{"compound": "Ca₃In₂Si₃O₁₂ garnet", "method": "r²SCANh", "high-frequency relative permittivity": 3.13, "min ω_opt(Γ) [1/cm]": 97}
{"compound": "chalcopyrite MgGeP₂", "method": "r²SCANh", "high-frequency relative permittivity": 7.92, "min ω_opt(Γ) [1/cm]": 117, "maximum phonon frequency ω_max at Γ (with NAC) [1/cm]": 427}
{"compound": "CdZn₂O₃", "space_group": "#9", "method": "B3LYP", "high-frequency relative permittivity": 4.20, "min ω_opt(Γ) [1/cm]": 72, "maximum phonon frequency ω_max at Γ (with NAC) [1/cm]": 541}
{"compound": "Ba3IrO6", "space_group": "C2/m", "method": "HSE06, on the structure from r²SCAN", "high-frequency relative permittivity": 4.78}